DFT results

compound & space group & method & result \\
\hline
BaSrAm2O6 & P21/m & r²SCAN & distance to the next valence band of its spin 0.02 eV \\
RbPdH3 & P63/mmc & r²SCAN & mean Bader basin volume (Rb) 30.6 Å³; mean Bader basin volume (Pd) 21.1 Å³; mean Bader basin volume (H) 9.8 Å³ \\